* anatase TiO2 (space group I41/amd, tetragonal), zinc substituting for titanium, charge 0, atom: Ti with 6 O at 1.78 to 2.04 Å, 3.2 Å from the defect: r²SCAN ΔSCF (remark: such values missed their lab check, which had only other elements; metastable, as the same atoms form a lower defect) EB(Ti 2p) − EB(Ti 2p, perfect crystal) -0.34 eV, Ti 2p initial-state CLS vs. defect-free bulk -0.49 eV, final-state relaxation contribution to the Ti 2p BE shift from the perfect-lattice value 0.15 eV
* monoclinic HfO2, titanium substituting for hafnium adjacent to a fluorine interstitial defect, charge -1, atom: Ti with 7 O at 1.86 to 2.49 Å, part of the defect: PBEsol ΔSCF on r²SCAN geometries (remark: such values missed their lab check, which had only other elements) Ti 2p XPS chemical shift vs. Ti on the Hf site (q = 0) -0.31 eV
* 4H-SiC, germanium substituting for silicon adjacent to titanium substituting for silicon, 4H polytype, charge 0, on the Si site with 4 C at 1.89 to 1.90 Å and the Si site with 4 C at 1.88 to 1.89 Å, atom: Ti with 4 C at 2.00 to 2.01 Å, part of the defect: r²SCAN ΔSCF (remark: such values missed their lab check, which had only other elements) Ti 2p XPS chemical shift vs. Ti on the Si site (q = 0) -0.04 eV, Ti 2p initial-state CLS vs. Ti_Si (q = 0) -0.04 eV, final-state component of the Ti 2p CLS (vs. Ti_Si with q = 0) 0.00 eV
* cubic In2O3, nitrogen substituting for oxygen adjacent to titanium substituting for indium, charge 0, on the In site with 6 O at 2.13 to 2.23 Å, atom: Ti with 1 N at 1.86 Å and 5 O at 2.00 to 2.32 Å, part of the defect: HSE06 ΔSCF on r²SCAN geometries (remark: such values missed their lab check, which had only other elements) Ti 2p XPS chemical shift vs. Ti on the In site (q = +1) -1.29 eV